| Formula | Symmetry | System | Functional | Remark | Result |
|---|---|---|---|---|---|
| orthorhombic Sc5Si6 (131) surface | Cmmm | - | r²SCAN | - | work function 4.13 eV |
| c-Zr3N4 | I-43d | interstitial Cu | r²SCAN | may include the filling of a band | binding energy of one added Cu atom -5.33 eV |
| BaGa2As2 | P21/c | - | r2SCAN+rVV10 | - | elongation of the equilibrium shape 1.02; flatness of the equilibrium shape 1.24; share of the equilibrium shape on its main form of face 53 %; mean surface energy of the equilibrium shape 0.64 J/m²; formation energy of a 5 nm particle -0.675 eV per atom; sphericity of the equilibrium shape 0.87 |
| tetragonal Mo4Ta | I4/mmm | He in an interstitial position (He_i) | r²SCAN | - | change of the cell's net moment with one He atom added 0.00 μB |
| tetragonal ZnTc2Ti3 | P4/mmm | - | r²SCAN | - | density 7.43 g/cm³; energy above competing phases 2 meV/atom; cohesive energy 5.15 eV/atom; states at Fermi level 0.74 per eV per atom |
| monoclinic ZrPbO4 (110) surface | P2/c | - | r²SCAN | - | surface energy 1.16 J/m2 |
| triclinic SrSi7P10 | P1 | - | r²SCAN | - | density 2.69 g/cm³; energy above competing phases -5 meV/atom; cohesive energy 4.14 eV/atom |
| AgTe5 | Cmcm | - | r2SCAN+D4 | - | barrier to sliding 7.85 meV/Å² |
| LaNiSb | P63/mmc | - | vdW-DF-cx | - | energy of formation -0.89 eV/atom |
| monoclinic TaBiCaO5 | P21/c | - | HSE | - | calculated least direct gap 3.98 eV; calculated band gap with spin-orbit coupling 3.10 eV; density 7.83 g/cm³; energy above competing phases 50 meV/atom |
| rhombohedral YLa3O6 | R-3 | - | HSE | - | calculated least direct gap 5.40 eV; density 5.75 g/cm³; energy above competing phases 1 meV/atom |
| chalcopyrite MgGeAs2 | - | Ga atom occupying a Ge lattice site (Ga_Ge) | a hydrogen-like model (on r2SCAN's band mass) | a hydrogen-like estimate | defect's acceptor level, above the valence-band top 0.03 eV; defect's deepest level, from the nearer band edge 0.03 eV |
| orthorhombic Al8In8Zn7MgO32 (001) surface | Fmm2 | - | r²SCAN | - | surface energy 1.36 J/m2 |
| YRhIn | P-62m | - | r²SCAN | - | shear modulus 33 GPa; Young's modulus 89 GPa |
| monoclinic Al14Mg3O24 (310) surface | Cm | - | r²SCAN | - | surface energy 1.64 J/m2 |
| orthorhombic Pt2LaCa | Amm2 | - | r2SCAN, with faces that a learned potential relaxed and DFT didn't | - | formation energy of a 5 nm particle, from slabs that a learned potential relaxed and DFT didn't -0.934 eV per atom |